When the reaction HfCp(NMe2)3 → Hf(C5H5)(NMe2)2* + NMe2* (HfCp(NMe2)3 = (cyclopentadienyl)tris(dimethylamido)hafnium) at a full inhibitor layer of butylamine (bound by BuNH2 → C4H10N* + ½ H2; 6.1 per nm²), less one molecule per cell, on bare Cu(111) (1.48 nm² cell, gas at 10 Pa) is calculated with transition-state theory on r²SCAN+rVV10 (remark: not checked against measurements; a surface atom is drawn up, over an unknown barrier; from a constrained structure, not a true saddle; its electronic state is in doubt; with estimated vibrations), the log10 of the frequency factor for reaction of the adsorbed molecule in s⁻¹ at 250 °C is 9.8 and the log10(k/s⁻¹) from the adsorbed state at 250 °C is -36.2. When the reaction Si-H* + MoCl5 → Si-MoCl4* + HCl at a full inhibitor layer of butylphosphonic acid (bound by BuPO3H2 + H* → PC4H10O3* + H2; 5.1 per nm²), less one molecule per cell, on dimerized Si(100)-(2×1) surface saturated with one H atom per dimer atom (1.18 nm² supercell, gas pressure 10 Pa) is calculated with transition-state theory on r²SCAN+rVV10 (remark: not checked against measurements; a higher saddle may lie on the way; an unconfirmed saddle; with estimated vibrations), the log10 of the frequency factor for reaction of the adsorbed molecule in s⁻¹ at 400 °C is 12.7 and the log10(k/s⁻¹) from the adsorbed state at 400 °C is -8.8. We ran transition-state theory on r²SCAN+rVV10 on the reaction O-H* + Zr(NMe2)4 → O-Zr(NMe2)3* + HNMe2 (Zr(NMe2)4 = tetrakis(dimethylamido)zirconium) at a full inhibitor layer of bis(dimethylamino)dimethylsilane (bound by SiMe2(NMe2)2 + H* → SiC4H12N* + C2H7N; 2.3 per nm²) on hydroxylated monoclinic ZrO2(-111), with 4.5 bridging OH per nm² (1.33 nm² cell, gas at 10 Pa) (remark: not checked against measurements; from a constrained structure, not a true saddle; the reference layer relaxed to a lower form; with estimated vibrations) and found that its log10 of the frequency factor for reaction of the adsorbed molecule in s⁻¹ at 250 °C is 6.8 and its log10(k/s⁻¹) from the adsorbed state at 250 °C is -41.6. When the reaction O-[C3H9Si]* + CoCp2 → O-Co(C5H5)* + [C3H9Si]C5H5 (CoCp2 = bis(cyclopentadienyl)cobalt) at a full inhibitor layer of (dimethylamino)trimethylsilane (bound by SiMe3(NMe2) + H* → SiC3H9* + C2H7N; 2.8 per nm²) on amorphous SiO2 surface bearing 4.1 OH groups per nm² (1.45 nm² supercell, gas pressure 10 Pa) is calculated with transition-state theory on r²SCAN+rVV10 (remark: not checked against measurements; from a constrained structure, not a true saddle; one patch of a glass that a learned potential made; the slab has a lower form; with estimated vibrations), the log10 of the frequency factor for reaction of the adsorbed molecule in s⁻¹ at 250 °C is 11.2 and the log10(k/s⁻¹) from the adsorbed state at 250 °C is -22.5. We ran transition-state theory on r²SCAN+rVV10 on the reaction [C5H7O2]* + Ru(EtCp)(NC4H4) → EtCp* + [C5H7O2]Ru(NC4H4) (Ru(EtCp)(NC4H4) = (ethylcyclopentadienyl)(pyrrolyl)ruthenium) at a full inhibitor layer of acetylacetone (enol) (bound by Hacac + NH2* → C5H7O2* + NH3; 3.4 per nm²), less one molecule per cell, on a-Si3N4 slab terminated by NH2 (4.3 nm⁻²) and NH (4.3 nm⁻²) (1.16 nm² supercell, gas pressure 10 Pa) (remark: not checked against measurements; from a constrained structure, not a true saddle; its edge-sharing tetrahedra may be unusually reactive; one patch of a glass that a learned potential made; the slab has a lower form; with estimated vibrations) and found that its log10 of the frequency factor for reaction of the adsorbed molecule in s⁻¹ at 250 °C is 12.2 and its log10(k/s⁻¹) from the adsorbed state at 250 °C is -48.8. When the reaction [C2H5O]* + HfCp(NMe2)3 → NMe2* + [C2H5O]Hf(C5H5)(NMe2)2 (HfCp(NMe2)3 = (cyclopentadienyl)tris(dimethylamido)hafnium) at a full inhibitor layer of ethanol (bound by EtOH → C2H5O* + ½ H2; 6.7 per nm²), less one molecule per cell, on bare W(110) (1.48 nm² cell, gas at 10 Pa) is calculated with transition-state theory on r²SCAN+rVV10 (remark: not checked against measurements; a structure isn't fully relaxed; from a constrained structure, not a true saddle; the reference layer relaxed to a lower form; with estimated vibrations), the log10 of the frequency factor for reaction of the adsorbed molecule in s⁻¹ at 250 °C is 8.2 and the log10(k/s⁻¹) from the adsorbed state at 250 °C is -28.2. We ran transition-state theory on r²SCAN+rVV10 on the reaction [C5H4N]* + MoO2Cl2 → Cl* + [C5H4N]MoO2Cl* at a full inhibitor layer of pyridine (bound by pyridine → C5H4N* + ½ H2; 4.5 per nm²), less one molecule per cell, on bare TiN(100) slab (1.78 nm² supercell, gas pressure 10 Pa) (remark: not checked against measurements; from a constrained structure, not a true saddle; the adsorbed precursor is ionized, so this holds only at about one per cell; the top may be a constrained point on the way into the layer; with estimated vibrations) and found that its log10 of the frequency factor for reaction of the adsorbed molecule in s⁻¹ at 400 °C is 10.5 and its log10(k/s⁻¹) from the adsorbed state at 400 °C is 6.9. We ran transition-state theory on r²SCAN+rVV10 on the reaction [C4H7O]* + Ru(EtCp)(dmpd) → dmpd* + [C4H7O]Ru(EtCp)* (Ru(EtCp)(dmpd) = (2,4-dimethylpentadienyl)(ethylcyclopentadienyl)ruthenium) at a full inhibitor layer of butanal (bound by butanal → C4H7O* + ½ H2; 3.8 per nm²) on bare Ru(0001) (1.57 nm² cell, gas at 10 Pa) (remark: not checked against measurements; from a constrained structure, not a true saddle; with estimated vibrations) and found that its log10 of the frequency factor for reaction of the adsorbed molecule in s⁻¹ at 250 °C is 14.0 and its log10(k/s⁻¹) from the adsorbed state at 250 °C is -36.1. When the reaction [C4H9S]* + MoO2Cl2 → Cl* + [C4H9S]MoO2Cl at a full inhibitor layer of butanethiol (bound by BuSH + OH* → C4H9S* + H2O; 4.1 per nm²), less one molecule per cell, on amorphous MoO3 with 4.1 × 10¹⁴ OH/cm² (model of Mo native oxide) (1.46 nm² supercell, gas pressure 10 Pa) is calculated with transition-state theory on r²SCAN+rVV10 (remark: not checked against measurements; from a constrained structure, not a true saddle; one patch of a glass that a learned potential made; with estimated vibrations), the log10 of the frequency factor for reaction of the adsorbed molecule in s⁻¹ at 400 °C is 13.2 and the log10(k/s⁻¹) from the adsorbed state at 400 °C is 4.0. When the reaction Mo(NMe2)4 → Mo(NMe2)3* + NMe2* (Mo(NMe2)4 = tetrakis(dimethylamido)molybdenum) on bare C54-TiSi2(001) (1.57 nm² cell, gas at 10 Pa) is calculated with transition-state theory on r²SCAN+rVV10 (remark: this method missed its lab check on sticking probabilities; other bonds change too; the slab has a lower form; with estimated vibrations), the log10 of the frequency factor for reaction of the adsorbed molecule in s⁻¹ at 250 °C is 15.2 and the log10(k/s⁻¹) from the adsorbed state at 250 °C is 5.9. When the reaction MoCl5 → MoCl4* + Cl* at a full inhibitor layer of ethanol (bound by EtOH + OH* → C2H5O* + H2O; 4.7 per nm²), less one molecule per cell, on amorphous Ta2O5 surface bearing 4.7 OH groups per nm² (1.27 nm² supercell, gas pressure 10 Pa) is calculated with transition-state theory on r²SCAN+rVV10 (remark: not checked against measurements; from a constrained structure, not a true saddle; one patch of a glass that a learned potential made; the slab has a lower form; with estimated vibrations), the log10 of the frequency factor for reaction of the adsorbed molecule in s⁻¹ at 400 °C is 13.2 and the log10(k/s⁻¹) from the adsorbed state at 400 °C is 4.0. When the reaction [C6H5O]* + MoO2Cl2 → Cl* + [C6H5O]MoO2Cl* at a full inhibitor layer of phenol (bound by phenol → C6H5O* + ½ H2; 2.6 per nm²) on bare Mo(110) (1.54 nm² cell, gas at 10 Pa) is calculated with transition-state theory on r²SCAN+rVV10 (remark: not checked against measurements; from a constrained structure, not a true saddle; the top may be a constrained point on the way into the layer; with estimated vibrations), the log10 of the frequency factor for reaction of the adsorbed molecule in s⁻¹ at 400 °C is 13.2 and the log10(k/s⁻¹) from the adsorbed state at 400 °C is 3.3. We ran transition-state theory on r²SCAN+rVV10 on the reaction ZnEt2 → ZnEt* + Et* (ZnEt2 = diethylzinc) on amorphous Al2O3 surface bearing 7.2 OH groups per nm² (1.11 nm² supercell, gas pressure 10 Pa) (remark: this method missed its lab check on sticking probabilities; a higher saddle may lie on the way; a lower path may exist; one patch of a glass that a learned potential made; other bonds change too; the slab has a lower form; with estimated vibrations) and found that its log10 of the frequency factor for reaction of the adsorbed molecule in s⁻¹ at 250 °C is 12.0 and its log10(k/s⁻¹) from the adsorbed state at 250 °C is 0.7. When the reaction O-H* + Ru(EtCp)2 → O-Ru(EtCp)* + EtCpH (Ru(EtCp)2 = bis(ethylcyclopentadienyl)ruthenium) at a full inhibitor layer of butanethiol (bound by BuSH + OH* → C4H9S* + H2O; 2.7 per nm²), less one molecule per cell, on amorphous TiO2 surface bearing 4.1 OH groups per nm² (1.46 nm² supercell, gas pressure 10 Pa) is calculated with transition-state theory on r²SCAN+rVV10 (remark: not checked against measurements; one patch of a glass that a learned potential made; with estimated vibrations), the log10 of the frequency factor for reaction of the adsorbed molecule in s⁻¹ at 250 °C is 12.7 and the log10(k/s⁻¹) from the adsorbed state at 250 °C is -7.7.